Relaxed structures from a DFT study of As on In's site at the In core of the 30° Shockley partial in InP (F-43m)

They can include metastable forms and reference structures, such as a clean host or a free molecule. Learned potentials proposed many of the starting structures, and made any amorphous part.

The defect in the perfect supercell (AsIn287P288), relaxed in r2SCAN:
576
Lattice="21.7031 -20.4618 0 21.7031 20.4618 0 0 0 16.707" pbc="T T T"
In 21.698 -20.46 0
P 21.702 -17.901 0
In 24.113 -17.05 0.001
P 16.883 -14.487 0
P 24.117 -14.491 0.001
In 19.294 -13.637 0
In 26.528 -13.639 0.001
P 12.058 -11.079 0.001
P 19.297 -11.079 0
P 26.53 -11.079 0.002
In 14.47 -10.229 0
In 21.708 -10.228 0
In 28.94 -10.226 0.006
P 14.471 -7.671 0.001
P 21.715 -7.67 -0.001
In 9.643 -6.821 0.001
In 16.884 -6.821 0
In 24.128 -6.818 -0.001
In 31.406 -6.766 0.02
P 9.643 -4.264 0.001
P 16.883 -4.263 0
P 24.123 -4.26 0
In 4.817 -3.412 0
In 12.056 -3.414 0.001
In 19.296 -3.412 0
In 26.535 -3.407 0
P 4.818 -0.855 0
P 12.056 -0.856 0.001
P 19.295 -0.854 0.001
P 26.532 -0.85 0
P 40.991 -0.846 -0.001
In 7.23 -0.005 0
In 14.469 -0.006 0
In 21.706 0 0
P 7.231 2.552 0
P 14.469 2.551 0
P 21.705 2.558 0.001
P 28.94 2.561 0
P 36.173 2.572 0.001
In 9.643 3.399 0.001
In 16.882 3.4 0.001
In 24.117 3.411 0
In 31.352 3.416 0.002
In 38.584 3.417 -0.001
P 9.643 5.956 0.002
P 16.882 5.958 0.003
P 24.114 5.969 0.001
P 31.349 5.974 0.001
In 12.055 6.802 0.004
In 19.292 6.816 0.002
In 26.526 6.822 0
In 33.761 6.826 0.001
P 12.055 9.358 0.004
P 19.292 9.375 0.002
P 26.524 9.38 0.001
In 14.488 10.178 0.035
In 21.703 10.231 0
In 28.936 10.232 0
P 21.693 12.789 0.003
P 28.932 12.79 0.001
In 24.106 13.642 0.002
P 24.107 16.199 0
In 20.496 -17.049 2.088
P 20.499 -14.491 2.088
P 27.73 -14.497 2.089
In 15.676 -13.638 2.088
In 22.91 -13.639 2.089
P 15.677 -11.08 2.089
P 22.913 -11.081 2.089
P 30.142 -11.088 2.09
In 10.851 -10.229 2.089
In 18.089 -10.229 2.088
In 25.324 -10.227 2.089
P 10.85 -7.671 2.09
P 18.093 -7.672 2.088
P 25.347 -7.669 2.081
P 32.553 -7.687 2.099
In 13.263 -6.821 2.09
In 20.506 -6.821 2.088
In 27.764 -6.817 2.072
In 34.926 -6.765 2.064
P 6.023 -4.263 2.089
P 13.263 -4.264 2.089
P 20.503 -4.263 2.088
P 27.749 -4.261 2.084
P 34.952 -4.225 2.057
In 8.436 -3.413 2.089
In 15.676 -3.414 2.089
In 22.915 -3.41 2.088
In 30.162 -3.403 2.079
In 37.373 -3.41 2.083
P 1.2 -0.854 2.088
P 8.437 -0.855 2.089
P 15.676 -0.856 2.089
P 22.913 -0.852 2.089
P 30.149 -0.847 2.088
P 37.373 -0.848 2.083
In 3.612 -0.002 2.088
In 10.849 -0.007 2.089
In 18.088 -0.005 2.09
In 25.326 0.001 2.088
In 32.563 -0.001 2.08
In 39.782 0.003 2.087
P 3.615 2.556 2.089
P 10.85 2.551 2.09
P 18.088 2.553 2.091
P 25.322 2.559 2.089
P 32.556 2.56 2.089
P 39.788 2.562 2.088
In 6.026 3.407 2.089
In 13.262 3.399 2.09
In 20.499 3.409 2.09
In 27.735 3.412 2.088
In 34.966 3.417 2.089
P 13.263 5.956 2.092
P 20.498 5.967 2.091
P 27.732 5.97 2.089
P 34.967 5.975 2.09
In 8.438 6.815 2.089
In 15.677 6.796 2.095
In 22.909 6.821 2.09
In 30.143 6.824 2.09
P 15.689 9.353 2.119
P 22.906 9.379 2.09
P 30.142 9.382 2.09
In 10.852 10.212 2.088
In 18.088 10.237 2.086
In 25.318 10.232 2.089
P 18.035 12.797 2.057
P 25.312 12.79 2.09
In 20.463 13.645 2.077
In 27.725 13.641 2.09
P 20.482 16.202 2.082
In 22.896 17.05 2.086
P 14.455 12.798 4.142
In 21.699 -20.461 4.176
P 21.702 -17.903 4.177
In 24.113 -17.052 4.177
P 16.881 -14.49 4.177
P 24.115 -14.494 4.177
In 19.293 -13.639 4.177
In 26.526 -13.642 4.178
P 12.058 -11.08 4.178
P 19.296 -11.081 4.177
P 26.528 -11.084 4.177
In 14.47 -10.229 4.177
In 21.707 -10.229 4.177
In 28.938 -10.231 4.178
P 14.472 -7.672 4.177
P 21.717 -7.672 4.174
P 28.944 -7.674 4.176
In 9.641 -6.821 4.178
In 16.886 -6.822 4.178
In 24.131 -6.819 4.171
In 31.35 -6.813 4.184
P 9.643 -4.263 4.178
P 16.884 -4.264 4.177
P 24.125 -4.262 4.175
P 31.354 -4.259 4.176
P 38.578 -4.256 4.176
In 4.815 -3.412 4.176
In 12.056 -3.414 4.178
In 19.297 -3.414 4.177
In 26.538 -3.412 4.173
In 33.766 -3.405 4.166
P 4.818 -0.854 4.177
P 12.057 -0.856 4.178
P 19.296 -0.856 4.177
P 26.532 -0.853 4.176
P 33.762 -0.848 4.177
P 40.991 -0.849 4.176
In 7.23 -0.003 4.177
In 14.469 -0.006 4.178
In 21.707 -0.001 4.178
In 28.943 0.002 4.176
In 36.173 0.003 4.173
P 7.232 2.555 4.177
P 14.47 2.552 4.178
P 21.705 2.558 4.178
P 28.939 2.56 4.177
P 36.172 2.562 4.176
In 9.644 3.406 4.177
In 16.882 3.402 4.18
In 24.117 3.41 4.178
In 31.352 3.413 4.176
In 38.583 3.413 4.176
P 9.645 5.964 4.177
P 16.883 5.961 4.185
P 24.114 5.969 4.178
P 31.349 5.971 4.177
In 12.057 6.814 4.178
In 19.291 6.824 4.176
In 26.526 6.822 4.178
In 33.761 6.824 4.178
P 12.056 9.373 4.18
P 19.288 9.385 4.177
P 26.523 9.38 4.178
In 14.461 10.238 4.179
In 21.7 10.236 4.177
In 28.935 10.233 4.178
P 21.677 12.794 4.168
P 28.93 12.791 4.179
In 24.095 13.643 4.173
In 16.867 13.651 4.17
P 24.104 16.2 4.175
In 19.286 17.056 4.176
In 20.496 -17.05 6.265
P 20.498 -14.492 6.265
P 27.731 -14.496 6.265
In 15.675 -13.639 6.265
In 22.909 -13.641 6.265
P 15.677 -11.081 6.265
P 22.912 -11.083 6.265
P 30.143 -11.087 6.265
In 10.851 -10.229 6.265
In 18.089 -10.23 6.265
In 25.323 -10.231 6.265
P 10.85 -7.671 6.265
P 18.096 -7.672 6.265
P 25.327 -7.673 6.265
P 32.561 -7.676 6.265
In 13.264 -6.822 6.265
In 20.511 -6.821 6.265
In 27.737 -6.819 6.265
In 34.97 -6.814 6.265
P 6.021 -4.262 6.265
P 13.264 -4.264 6.265
P 20.506 -4.264 6.265
P 27.739 -4.262 6.265
P 34.964 -4.259 6.265
In 8.434 -3.412 6.265
In 15.677 -3.414 6.265
In 22.918 -3.412 6.265
In 30.15 -3.407 6.265
In 37.374 -3.404 6.265
P 1.201 -0.851 6.265
P 8.437 -0.854 6.265
P 15.677 -0.857 6.265
P 22.914 -0.854 6.265
P 30.147 -0.85 6.265
P 37.375 -0.847 6.265
In 3.613 -0.001 6.265
In 10.849 -0.004 6.265
In 18.09 -0.007 6.265
In 25.326 -0.002 6.265
In 32.559 0.003 6.265
In 39.786 0.002 6.265
P 3.615 2.557 6.265
P 10.851 2.554 6.265
P 18.091 2.551 6.265
P 25.323 2.557 6.265
P 32.556 2.561 6.265
P 39.788 2.561 6.265
In 6.027 3.408 6.265
In 13.263 3.404 6.265
In 20.499 3.412 6.265
In 27.734 3.412 6.265
In 34.967 3.413 6.265
P 13.263 5.963 6.265
P 20.496 5.972 6.265
P 27.732 5.97 6.265
P 34.967 5.972 6.265
In 8.44 6.817 6.265
In 15.671 6.824 6.265
In 22.908 6.824 6.265
In 30.144 6.823 6.265
P 15.669 9.386 6.265
P 22.905 9.382 6.265
P 30.142 9.381 6.265
In 10.848 10.229 6.265
In 18.081 10.237 6.265
In 25.317 10.234 6.265
P 18.067 12.794 6.265
P 25.301 12.792 6.265
In 20.482 13.646 6.265
In 27.717 13.642 6.265
P 20.49 16.202 6.265
In 22.901 17.053 6.265
In 31.35 -6.813 8.347
P 16.883 5.96 8.346
In 21.699 -20.461 8.354
P 21.702 -17.903 8.354
In 24.113 -17.052 8.354
P 16.881 -14.49 8.354
P 24.115 -14.494 8.354
In 19.293 -13.639 8.354
In 26.526 -13.642 8.353
P 12.058 -11.08 8.353
P 19.296 -11.081 8.354
P 26.528 -11.084 8.354
In 14.47 -10.229 8.354
In 21.707 -10.229 8.354
In 28.938 -10.231 8.352
P 14.472 -7.672 8.353
P 21.717 -7.672 8.357
P 28.944 -7.674 8.355
In 9.641 -6.821 8.353
In 16.886 -6.822 8.353
In 24.131 -6.819 8.36
P 9.643 -4.263 8.353
P 16.884 -4.264 8.354
P 24.125 -4.262 8.356
P 31.354 -4.259 8.355
P 38.578 -4.256 8.355
In 4.815 -3.412 8.355
In 12.056 -3.414 8.353
In 19.297 -3.414 8.354
In 26.538 -3.412 8.358
In 33.766 -3.405 8.364
P 4.818 -0.854 8.354
P 12.057 -0.856 8.353
P 19.296 -0.856 8.354
P 26.532 -0.853 8.355
P 33.762 -0.848 8.354
P 40.991 -0.849 8.355
In 7.23 -0.003 8.354
In 14.469 -0.006 8.353
In 21.707 -0.001 8.353
In 28.943 0.002 8.355
In 36.173 0.003 8.358
P 7.232 2.555 8.354
P 14.47 2.552 8.352
P 21.705 2.558 8.353
P 28.939 2.56 8.354
P 36.172 2.562 8.354
In 9.644 3.406 8.354
In 16.882 3.402 8.35
In 24.117 3.41 8.353
In 31.352 3.413 8.355
In 38.583 3.413 8.354
P 9.645 5.964 8.354
P 24.114 5.969 8.353
P 31.349 5.971 8.354
In 12.057 6.814 8.353
In 19.291 6.824 8.354
In 26.526 6.822 8.353
In 33.761 6.824 8.353
P 12.056 9.373 8.351
P 19.288 9.385 8.354
P 26.523 9.381 8.353
In 14.461 10.238 8.351
In 21.7 10.236 8.354
In 28.935 10.233 8.353
P 14.455 12.798 8.389
P 21.677 12.794 8.363
P 28.93 12.791 8.352
In 24.095 13.643 8.357
In 16.867 13.651 8.36
P 24.104 16.2 8.355
In 19.286 17.056 8.355
In 20.496 -17.049 10.442
P 20.499 -14.491 10.442
P 27.73 -14.497 10.442
In 15.676 -13.638 10.442
In 22.91 -13.639 10.442
P 15.677 -11.08 10.442
P 22.913 -11.081 10.442
P 30.142 -11.088 10.44
In 10.851 -10.229 10.441
In 18.089 -10.229 10.442
In 25.324 -10.227 10.441
P 10.85 -7.671 10.441
P 18.093 -7.672 10.442
P 25.347 -7.669 10.45
P 32.553 -7.687 10.432
In 13.263 -6.821 10.441
In 20.506 -6.821 10.443
P 6.023 -4.263 10.442
P 13.263 -4.264 10.441
P 20.503 -4.263 10.442
P 27.749 -4.261 10.447
In 8.436 -3.413 10.442
In 15.676 -3.414 10.441
In 22.915 -3.41 10.443
In 37.373 -3.41 10.447
P 1.2 -0.854 10.443
P 8.437 -0.855 10.442
P 15.676 -0.856 10.442
P 22.913 -0.852 10.442
P 30.149 -0.847 10.443
P 37.373 -0.848 10.448
In 3.612 -0.002 10.442
In 10.849 -0.007 10.441
In 18.088 -0.004 10.441
In 25.326 0.001 10.442
In 39.782 0.003 10.444
P 3.615 2.556 10.442
P 10.85 2.551 10.441
P 18.088 2.554 10.44
P 25.322 2.559 10.442
P 32.556 2.56 10.442
P 39.788 2.562 10.443
In 6.026 3.407 10.442
In 13.262 3.399 10.441
In 20.499 3.409 10.441
In 27.735 3.412 10.442
In 34.966 3.417 10.442
P 13.263 5.956 10.439
P 20.498 5.967 10.44
P 27.732 5.97 10.442
P 34.967 5.975 10.441
In 8.438 6.815 10.442
In 15.677 6.796 10.435
In 22.909 6.821 10.441
In 30.143 6.824 10.441
P 15.689 9.353 10.412
P 22.906 9.379 10.441
P 30.142 9.382 10.441
In 10.852 10.212 10.443
In 18.088 10.237 10.445
In 25.318 10.232 10.442
P 25.312 12.79 10.44
In 27.725 13.641 10.441
P 20.482 16.202 10.449
In 22.896 17.05 10.444
In 27.764 -6.817 10.458
In 34.926 -6.765 10.466
P 34.952 -4.225 10.474
In 30.162 -3.403 10.452
In 32.563 -0.001 10.45
P 18.035 12.797 10.474
In 20.463 13.645 10.454
In 21.698 -20.46 12.531
P 21.702 -17.901 12.531
In 24.113 -17.05 12.53
P 16.883 -14.487 12.531
P 24.117 -14.491 12.53
In 19.294 -13.637 12.531
In 26.528 -13.639 12.529
P 12.058 -11.079 12.53
P 19.297 -11.079 12.531
P 26.53 -11.079 12.529
In 14.47 -10.229 12.53
In 21.708 -10.228 12.531
In 28.94 -10.226 12.525
P 14.471 -7.671 12.53
P 21.715 -7.67 12.531
In 9.643 -6.821 12.53
In 16.884 -6.821 12.53
In 24.128 -6.818 12.532
In 31.406 -6.766 12.512
P 9.643 -4.264 12.53
P 16.883 -4.263 12.53
P 24.123 -4.26 12.531
P 31.391 -4.225 12.536
In 4.817 -3.412 12.53
In 12.056 -3.414 12.53
In 19.296 -3.412 12.53
In 26.535 -3.407 12.531
P 4.818 -0.855 12.53
P 12.056 -0.856 12.53
P 19.295 -0.854 12.53
P 26.532 -0.85 12.531
P 33.765 -0.847 12.535
P 40.991 -0.846 12.532
In 7.23 -0.005 12.53
In 14.469 -0.006 12.53
In 21.706 0 12.53
In 28.946 0.002 12.534
In 36.167 0.014 12.539
P 7.231 2.552 12.53
P 14.469 2.551 12.53
P 21.705 2.558 12.53
P 28.94 2.561 12.53
P 36.173 2.572 12.529
In 9.643 3.399 12.53
In 16.882 3.4 12.53
In 24.117 3.411 12.53
In 31.352 3.416 12.529
In 38.584 3.417 12.532
P 9.643 5.956 12.529
P 16.882 5.958 12.528
P 24.114 5.969 12.53
P 31.349 5.974 12.529
In 12.055 6.802 12.527
In 19.292 6.816 12.529
In 26.526 6.822 12.53
In 33.761 6.826 12.53
P 12.055 9.358 12.527
P 19.292 9.375 12.529
P 26.524 9.38 12.53
In 14.488 10.178 12.495
In 21.703 10.231 12.531
In 28.936 10.232 12.53
P 21.693 12.789 12.528
P 28.932 12.79 12.53
In 24.106 13.642 12.529
P 24.107 16.199 12.531
In 19.272 17.059 12.537
P 28.997 -7.666 12.55
P 38.557 -4.225 12.56
P 14.425 12.78 12.596
In 16.866 13.696 12.583
In 33.84 -3.412 12.662
In 20.496 -17.049 14.619
P 20.5 -14.49 14.619
P 27.723 -14.503 14.619
In 15.676 -13.636 14.619
In 22.911 -13.639 14.619
P 15.677 -11.078 14.619
P 22.915 -11.08 14.619
P 30.11 -11.111 14.619
In 10.851 -10.229 14.619
In 18.09 -10.228 14.619
In 25.326 -10.227 14.619
P 10.85 -7.671 14.619
P 18.093 -7.67 14.619
P 25.341 -7.669 14.619
P 32.64 -7.682 14.619
In 13.263 -6.821 14.619
In 20.506 -6.819 14.619
In 27.754 -6.812 14.619
P 34.967 -4.524 14.619
P 6.023 -4.264 14.619
P 13.263 -4.264 14.619
P 20.503 -4.262 14.619
P 27.741 -4.258 14.619
In 8.436 -3.413 14.619
In 15.676 -3.414 14.619
In 22.915 -3.409 14.619
In 30.155 -3.411 14.619
In 37.223 -3.41 14.619
P 1.2 -0.853 14.619
P 8.437 -0.856 14.619
P 15.676 -0.856 14.619
P 22.913 -0.851 14.619
P 30.154 -0.849 14.619
P 37.372 -0.846 14.619
In 3.611 -0.003 14.619
In 10.85 -0.007 14.619
In 18.088 -0.005 14.619
In 25.325 0.001 14.619
In 32.568 0.013 14.619
In 39.777 0.001 14.619
P 3.612 2.554 14.619
P 10.85 2.551 14.619
P 18.088 2.553 14.619
P 25.323 2.559 14.619
P 32.555 2.571 14.619
P 39.789 2.562 14.619
In 6.023 3.401 14.619
In 13.262 3.401 14.619
In 20.499 3.408 14.619
In 27.735 3.412 14.619
In 34.967 3.419 14.619
P 13.263 5.959 14.619
P 20.497 5.967 14.619
P 27.732 5.971 14.619
P 34.967 5.977 14.619
In 8.433 6.794 14.619
In 15.678 6.803 14.619
In 22.909 6.82 14.619
In 30.144 6.823 14.619
P 15.678 9.359 14.619
P 22.907 9.378 14.619
P 30.142 9.381 14.619
In 10.811 10.177 14.619
In 18.084 10.214 14.619
In 25.319 10.232 14.619
As 13.265 12.279 14.619
P 18.09 12.776 14.619
P 25.311 12.79 14.619
In 20.499 13.648 14.619
In 27.725 13.641 14.619
P 20.489 16.202 14.619
In 22.901 17.052 14.619
In 33.84 -3.412 16.576
P 14.425 12.78 16.641
P 28.997 -7.666 16.688
P 31.391 -4.225 16.702
P 38.557 -4.225 16.677
P 33.765 -0.847 16.703
In 28.946 0.002 16.704
In 36.167 0.014 16.699
In 16.866 13.696 16.655
In 19.272 17.059 16.701
